With r²SCAN+U, we obtain for TiCr$_3$La$_3$BaO$_{12}$ in P2/c an electron occupation of the 5p subshell per barium atom of 5.8, a DOS-weighted average of E − E$_{VBM}$ over occupied Ba 5p states of -11.08 eV, an electron occupation of the 5d subshell per lanthanum atom of 1.1, a DOS-weighted average of E − E$_{VBM}$ over occupied La 5d states of -3.55 eV, an electron occupation of the 4f subshell per lanthanum atom of 0.2 and a DOS-weighted average of E − E$_{VBM}$ over occupied La 4f states of -2.57 eV. Calculations on PuPbLiBr$_6$ in P$\bar{3}$1c with r²SCAN+U yield an electron occupation of the 6s subshell per lead atom of 2.0, a DOS-weighted average of E − E$_{VBM}$ over occupied Pb 6s states of -6.94 eV, an electron occupation of the 6p subshell per lead atom of 1.3, an electron occupation of the 6d subshell per plutonium atom of 1.8, an electron occupation of the 5f subshell per plutonium atom of 5.2 and a DOS-weighted average of E − E$_{VBM}$ over occupied Pu 5f states of -0.57 eV. With DFT-r2SCAN, we obtain for Ca4PtAg2 in R-3m an electron occupation of the 5d subshell per platinum atom of 9.5, a centre of gravity of the occupied Pt 5d states with respect to the Fermi energy of -2.91 eV, an electron occupation of the 4d subshell per silver atom of 9.9 and a centre of gravity of the occupied Ag 4d states with respect to the Fermi energy of -5.30 eV. Calculations on Pd$_3$MgSc$_2$ in P$\bar{3}$m1 with DFT-r2SCAN yield an electron occupation of the 3d subshell per scandium atom of 1.8, a centre of gravity of the occupied Sc 3d states with respect to the Fermi energy of -2.48 eV, an electron occupation of the 4d subshell per palladium atom of 9.4 and a centre of gravity of the occupied Pd 4d states with respect to the Fermi energy of -3.55 eV. Calculations on InMgLi$_2$ in Fm$\bar{3}$m with DFT-r2SCAN yield an electron occupation of the 5s subshell per indium atom of 1.5, a centre of gravity of the occupied In 5s states with respect to the Fermi energy of -5.51 eV, an electron occupation of the 5p subshell per indium atom of 3.4 and a centre of gravity of the occupied In 5p states with respect to the Fermi energy of -1.75 eV. Calculations on N$_2$H$_8$NbCl$_6$ in Fm$\bar{3}$m with r²SCAN+rVV10 yield an electron occupation of the 3p subshell per chlorine atom of 5.5 and a DOS-weighted average of E − E$_{VBM}$ over occupied Cl 3p states of -3.89 eV. Calculations on Sn$_6$CaSr$_2$ in C2/m with DFT-r2SCAN yield an electron occupation of the 5s subshell per tin atom of 1.6, a centre of gravity of the occupied Sn 5s states with respect to the Fermi energy of -7.29 eV, an electron occupation of the 5p subshell per tin atom of 3.0 and a centre of gravity of the occupied Sn 5p states with respect to the Fermi energy of -2.67 eV. With DFT-r2SCAN, we obtain for Gd4Au2O9 in Pbcn an electron occupation of the 5d subshell per gadolinium atom of 1.2, a DOS-weighted average of E − E$_{VBM}$ over occupied Gd 5d states of -2.63 eV, an electron occupation of the 4f subshell per gadolinium atom of 7.1, a DOS-weighted average of E − E$_{VBM}$ over occupied Gd 4f states of -2.41 eV, an electron occupation of the 5d subshell per gold atom of 8.8 and a DOS-weighted average of E − E$_{VBM}$ over occupied Au 5d states of -3.91 eV. Calculations on Nb3V8Sn in P3m1 with DFT-r2SCAN yield an electron occupation of the 4d subshell per niobium atom of 4.3, a centre of gravity of the occupied Nb 4d states with respect to the Fermi energy of -1.68 eV, an electron occupation of the 3d subshell per vanadium atom of 4.0, a centre of gravity of the occupied V 3d states with respect to the Fermi energy of -1.40 eV, an electron occupation of the 5s subshell per tin atom of 1.3 and a centre of gravity of the occupied Sn 5s states with respect to the Fermi energy of -8.49 eV. With DFT-r2SCAN, we obtain for Y6RuSn2 in P-62m an electron occupation of the 4d subshell per yttrium atom of 2.0, a centre of gravity of the occupied Y 4d states with respect to the Fermi energy of -1.55 eV, an electron occupation of the 4d subshell per ruthenium atom of 7.5, a centre of gravity of the occupied Ru 4d states with respect to the Fermi energy of -1.92 eV, an electron occupation of the 5s subshell per tin atom of 1.3 and a centre of gravity of the occupied Sn 5s states with respect to the Fermi energy of -7.42 eV. Calculations on BaAu4In2Al in R-3m with DFT-r2SCAN yield an electron occupation of the 5p subshell per barium atom of 6.0, a centre of gravity of the occupied Ba 5p states with respect to the Fermi energy of -13.78 eV, an electron occupation of the 5d subshell per gold atom of 9.7, a centre of gravity of the occupied Au 5d states with respect to the Fermi energy of -4.99 eV, an electron occupation of the 5s subshell per indium atom of 1.5 and a centre of gravity of the occupied In 5s states with respect to the Fermi energy of -5.44 eV. Calculations on Co$_7$La$_3$B$_2$ in C2/m with DFT-r2SCAN yield an electron occupation of the 2p subshell per boron atom of 2.7 and a centre of gravity of the occupied B 2p states with respect to the Fermi energy of -3.78 eV.